{"formula": "CoNiAl₂", "sg": "Cmcm", "xc": "GGA-PBE", "volume [Å³ per atom]": 12}
{"formula": "ordered Hf₀.₅Ti₀.₅Si₂", "sg": "F222", "xc": "MACE-MPA-0 (machine-learned potential)", "volume [Å³ per atom]": 15}
{"formula": "Sb₄Se₃SI₄", "sg": "Pm", "xc": "GGA-PBEsol", "volume [Å³ per atom]": 33}
{"formula": "ordered PtGe₀.₅Si₀.₅", "sg": "Pm", "xc": "GGA-PBEsol", "volume [Å³ per atom]": 16}
{"formula": "Al4PSb3", "sg": "Pmm2", "xc": "PET-OMAD-S (machine-learned potential)", "volume [Å³ per atom]": 27}
{"formula": "ordered PbSe₀.₅S₀.₅", "sg": "P4/mmm", "xc": "GGA-PBEsol", "volume [Å³ per atom]": 27}
{"formula": "Mn4Fe8CoNi3", "sg": "I4mm", "xc": "GGA-PBEsol", "volume [Å³ per atom]": 11}
{"formula": "TiSi4C5", "sg": "R3m", "xc": "GGA-PBE", "volume [Å³ per atom]": 11}
{"formula": "LiCaMg₂", "sg": "P4/mmm", "xc": "GGA-PBEsol", "volume [Å³ per atom]": 25}
{"formula": "In₅GaAs₆", "sg": "Cm", "xc": "PET-OMat-S (machine-learned potential)", "volume [Å³ per atom]": 29}
{"formula": "ZrSnSSe₃", "sg": "Cm", "xc": "SevenNet-0+D3(BJ) (machine-learned potential)", "volume [Å³ per atom]": 24}
{"formula": "SiGeCO₆", "sg": "P2", "xc": "GGA-PBEsol", "volume [Å³ per atom]": 12}
{"formula": "B₃NP₂", "sg": "Imm2", "xc": "r²SCAN", "volume [Å³ per atom]": 10}
{"formula": "GeSi₂N₄", "sg": "P2₁/m", "xc": "GGA-PBEsol", "volume [Å³ per atom]": 11}
{"formula": "InAl₂Sb₃", "sg": "P3m1", "xc": "LDA", "volume [Å³ per atom]": 30}
{"formula": "CsBaI3", "sg": "Pnma", "xc": "r²SCAN", "volume [Å³ per atom]": 51}